bare m-ZrO2(-111) surface, surface Zr atom (bonded to 5 O, and to Cl of the adsorbate; 0.8 Å below the adsorbate-free surface's top heavy atom) beside the adsorbed product of the step TiCl3* → TiCl2* + Cl* (earlier: TiCl4 dissociates at its bond to Cl), adsorbate coverage of 0.75 per nm²; PBEsol ΔSCF on r²SCAN+rVV10 geometries (remark: its lab check passed, but had no case like this; its calibration, in a metal, may not carry over; the product may have lower forms; less sure for a transition metal in a compound); Zr 3d5/2 binding energy (referenced to the vacuum level of the adsorbate-free surface, calibrated to one measured line): 186.45 eV